Computed values

Crystal  Space group  System  Theory  Remark  Result
NdCuS2  No. 14  manganese substitutional on copper (Mn_Cu)  r2SCAN with HSE06 band edges  -  emission width at 300 K (hole capture at charge 0) 0.32 eV
AgSbTe2  R-3m  (0001) surface, ending in half a plane of Ag over Te  r2SCAN+rVV10  -  tensile surface stress averaged over directions -0.9 N/m
defect chalcopyrite CdAl2Te4  I-4  Cd vacancy  r2SCAN+rVV10 with HSE06 band edges  -  unpaired electrons (charge -1) 1; unpaired electrons (charge -2) 0.00
zircon (ZrSiO4)  -  yttrium-aluminum pair (Y_Zr–Al_Si)  HSE  the host may rearrange around Al_Si–Y_Zr(+1)  net spin moment (charge +1) 3 μB
Y3ScO6  Ia-3  (110) surface, ending in YO3 over 2 Y and, on the other side, ending in YO2 over Sc2O2  r²SCAN  -  mean surface energy 1.31 J/m²; filled surface states above valence top 0.39 eV; empty surface states below conduction bottom 0.68 eV; mean tensile surface stress averaged over directions 0.4 N/m
ordered Mg0.5Hg0.25Cd0.25Se  No. 121  lithium substitutional on mercury (Li_Hg)  r2SCAN+rVV10 with HSE06 band edges  further charges may be stable  transition level above valence band (0/-1) 0.38 eV; transition level below conduction band (0/-1) 1.60 eV
orthorhombic BaF2  -  chlorine substitutional on fluorine (Cl_F), site 4c at 0.47 0.25 0.83  r2SCAN with HSE06 band edges  -  transition level above valence band (+2/0) 1.47 eV; transition level below conduction band (+2/0) 7.65 eV
AgIn(Se0.104S0.896)2  No. 122  randomly mixed alloy  r2SCAN+rVV10  -  volume 25 Å³ per atom
NdNi4Cd(100) surface  No. 216  outermost layer 2 Ni, subsurface Nd  r²SCAN  -  work function 4.1 eV
Ca2(O2)F2  C2/m  (110) surface, ending in F over Ca, from the bulk band edges  r²SCAN  -  ionization potential 6.4 eV
Ba0.75Sr0.25Cu2O2  No. 141  randomly mixed alloy  r²SCAN  -  volume 16 Å³ per atom
C11H10O3  P21  Cl on O's site, site 2a at 0.13 0.5 0.02  r2SCAN+rVV10 with HSE06 band edges  -  transition level above valence band (+1/0) 0.40 eV; transition level below conduction band (+1/0) 2.25 eV; transition level above valence band (0/-1) 2.52 eV; transition level below conduction band (0/-1) 0.13 eV
Ba5Bi3(0001) surface  No. 193  outermost layer a half layer of Ba, subsurface Ba3Bi3  r2SCAN+rVV10  -  computed gap at face 0.00 eV
Sc3Mg2(100) surface  No. 123  outermost layer ScMg4, subsurface 5 Sc  r²SCAN  -  work function 3.4 eV
SiC  -  migration of the sulfur interstitial, 3C, q = 0  RPA+ on r2SCAN's orbitals  r2SCAN's barrier changed by +0.32 eV from the smaller supercell to the larger, so it may not be converged in the cell's size; this method missed its lab check  migration barrier (in all three dimensions) 1.40 eV
BaAu2Sb2(11-2) surface  No. 11  outermost layer Au, subsurface Sb  r2SCAN+rVV10  -  surface energy 0.7 J/m²
Mg0.875Cr0.125S  No. 225  randomly mixed alloy  r²SCAN  -  mean nearest neighbour distances (Mg–S) 2.60 Å; mean nearest neighbour distances (Cr–S) 2.58 Å
FeNi7(111) surface  No. 225  outermost layer FeNi3, subsurface 4 Ni and, on the other side, outermost layer 4 Ni, subsurface FeNi3  r²SCAN  -  mean surface energy 2.17 J/m²; mean tensile surface stress averaged over directions 2.3 N/m
DyOs2Si2  No. 139  neutral vacant dysprosium site (Va_Dy), Dy-rich  r²SCAN  -  formation energy 5.2 eV
Ni3Ti-type ZrPd3  -  isolated Ir impurity  r²SCAN  it replaces Pd; with a chemical potential of -1.0 eV for the replaced atom  heat of solution from its element -1.03 eV
ordered ZnGeAs0.5P1.5(001) surface  No. 5  outermost layer a half layer of As, subsurface Zn  r²SCAN  -  mean surface energy 0.91 J/m²; empty surface states below conduction bottom 0.88 eV; mean tensile surface stress averaged over directions 2.6 N/m
AgSnO(AsO4)  No. 15  vacant silver site (Va_Ag), in equilibrium with the phases into which the crystal would decompose  r2SCAN with HSE06 band edges  further charges may be stable  formation energy with Fermi level at valence band top (charge 0) 0.94 eV; formation energy with Fermi level at valence band top (charge -1) 2.00 eV
Zr3GaO  Cmcm  (100) surface, ending in Zr3GaO over Zr3GaO  r²SCAN  -  outer atoms move out from slab middle (O) -0.28 Å; outer atoms move out from slab middle (Zr) -0.15 Å; outer atoms move out from slab middle (Ga) 0.14 Å
CdSb2(100) surface  No. 98  outermost layer Sb, subsurface 2 Cd, from the bulk band edges  r2SCAN+rVV10  -  electron affinity 4.9 eV